DFT results

Task: estimate the r2SCAN result for Th4N2Bi2SO [C222] (+0.5% biaxial strain in the (100) plane).
Answer: calculated smallest direct gap 0.520 eV

Task: estimate the HSE06+D3(BJ) result for C₁₃H₁₆Ru [P1̄, no. 2] (at 8 GPa).
Answer: calculated smallest direct gap 4.349 eV